Simulation summary

crystal & system & functional & remark & transition level above valence band of β-Ga2O3 (+2/+1) [eV] & transition level above valence band of β-Ga2O3 (+1/0) [eV] \\
\hline
V_O + S near the interface of amorphous Al$_{2}$O$_{3}$ on beta-Ga$_{2}$O$_{3}$($\bar{2}$01) & 1.1 Å into β-Ga$_{2}$O$_{3}$ from interface 1 & r2SCAN & one site in one model; a metastable level in HSE06; the same calculation in HSE06 missed its lab check & 0.77 & 0.96 \\